Sr8Bi3SbTe2 (Pm)
functional: HSE06
computed smallest direct gap: 0.72 eV
computed SOC-corrected band gap: 0.28 eV

thorium cobalt germanide Th2CoGe2 (C2/m), (001) slab
functional: r2SCAN
E_surf: 1.0 J/m^2